Computed values

When a silicon-on-indium substitution next to interstitial oxygen in bixbyite In2O3 (Ia-3, #206) (charge +2, spin 1/2, on the In site with 6 O at a mean 2.19 Å, about C1 symmetry, nucleus: In with 6 O at 2.11 to 2.21 Å, 2.6 Å from the atom with the most spin) is calculated with HSE06 hybrid DFT (remark: the isotropic part lacks core polarization), the Fermi contact hyperfine parameter a of ¹¹⁵In is -18.8 MHz and the anisotropic ¹¹⁵In hyperfine interaction constant b (A∥ = a + 2b) is -0.60 MHz.
We ran DD-PBE0 on HSE06 geometries on N on O's site next to Zn on Ga's site in InGaZnO4 (P2/m) (Ga and Zn ordered in rows, charge +3, spin 1/2, on the O site with 1 Ga and 3 In at a mean 2.15 Å, about C1 symmetry, nucleus: In with 6 O at 2.12 to 2.32 Å, 3.07 Å from the atom with the most spin) (remark: the isotropic part lacks core polarization) and found that its Fermi contact hyperfine parameter a of ¹¹⁵In is 45.0 MHz and its anisotropic ¹¹⁵In hyperfine interaction constant b (A∥ = a + 2b) is 2.30 MHz.